r2SCAN with a full core hole predicts that an O atom (neighbours Ga at 1.87 Å (which has 3 O), Zn at 2.04 Å (4 O), In at 2.18 Å (5 O), In at 2.29 Å (6 O); 3.25 Å from the defect) at an O vacancy (charge 0; the missing O was bonded to 1 In and 2 Ga; nearest metals Ga at 1.7 Å, In at 2.0 Å, Ga at 2.1 Å, Ga at 3.0 Å and Zn at 3.3 Å) in a-InGaZnO4 (cooling rate 270 K/ps) (remark: such values missed their lab check; a learned potential made the glass) has an O K-edge NEXAFS onset shift referenced to the same atom without the defect of -0.55 eV and a change in oxygen K-edge X-ray absorption centroid energy from that of the same atom without the defect of 0.26 eV.
HISS + one-dimensional multiphonon theory with HSE06 coupling predicts that the point defect Si_i in alpha-quartz silicon dioxide (net spin moment: 0 μB for charge +2, 1 μB for charge +1, metastable defect configuration for charge +1) (remark: one vibration describes it poorly; from an extrapolated curve; other routes probably dominate; depends on where the coupling is taken; such values missed their lab check badly, and real capture can be far faster) has an electron capture cross section by direct multiphonon emission at 300 K for the defect in charge state +2 of 8e-17 cm².
r2SCAN on HSE06 geometries gives the N_O-Al_Hf complex in m-hafnia (q = +1, S = 1/2, 3-fold coordinated O site with a mean Hf–O distance of 2.08 Å, approximate C1 symmetry) (remark: this charge is never the stable one) a N↑ − N↓ summed over all Al atoms of 0.00 electrons, a N↑ − N↓ summed over all Hf atoms of 0.00 electrons, a N↑ − N↓ summed over all N atoms of 0.74 electrons and a N↑ − N↓ summed over all O atoms of 0.26 electrons.